Calculated properties

LDA predicts that a freestanding sheet of 4Hc-tantalum diselenide (4 ML) has a density of states within about 0.2 eV of the Fermi energy of 0.788 states/eV per atom.

PBEsol predicts that the (0 1 0) surface of molybdenum tetraphosphide in C2/c (11.1 Å thick) has a density of states within about 0.2 eV of the Fermi energy of 0.505 states/eV per atom.

PBEsol predicts that the (11-20) surface of SrAl2Si2 in P-3m1 (6.3 Å film) has a density of states within about 0.2 eV of the Fermi energy of 0.260 states/eV per atom.

r2SCAN gives the (11$\bar{2}$0) surface of hexagonal molybdenum phosphide (9.6 Å thick) a density of states within about 0.2 eV of the Fermi energy of 0.830 states/eV per atom.

r2SCAN predicts that the titanium molybdenum nitride TiMoN in I4$_{1}$md has a density of states within about 0.2 eV of the Fermi energy of 0.690 states/eV per atom.

PBE gives Fe$_{2}$SiP in Pmc2$_{1}$ a density of states within about 0.2 eV of the Fermi energy of 0.674 states/eV per atom.

LDA gives a (101)-oriented slab of dihafnium silicide (~10 Å thick) a density of states within about 0.2 eV of the Fermi energy of 0.653 states/eV per atom.

PBE predicts that the (0 0 1) surface of rock-salt scandium nitride (17.9 Å thick) has a density of states within about 0.2 eV of the Fermi energy of 0.018 states/eV per atom.

vdW-DF-cx predicts that the (001) surface of CoGa2 in P4/mmm (5.7 Å film) has a density of states within about 0.2 eV of the Fermi energy of 0.775 states/eV per atom.

PBE predicts that a (111)-oriented slab of nickel disilicide (approximately 9 Å thick, with Mo on the outermost Si sites) has a density of states within about 0.2 eV of the Fermi energy of 0.619 states/eV per atom, a near-E$_{F}$ spin polarization of 81.93 % and a largest on-site spin moment of 1.410 μB.

r²SCAN+D3(BJ) gives the (1 0 1) surface of cupric oxide in P4$_{2}$/mmc (10.1 Å thick) a density of states within about 0.2 eV of the Fermi energy of 0.570 states/eV per atom.

PBEsol predicts that a (110)-oriented slab of manganese iron palladium silicide MnFePdSi (approximately 8 Å thick, with Co on the outermost Fe sites) has a density of states within about 0.2 eV of the Fermi energy of 0.615 states/eV per atom, a near-E$_{F}$ spin polarization of 19.34 % and a largest on-site spin moment of 3.691 μB.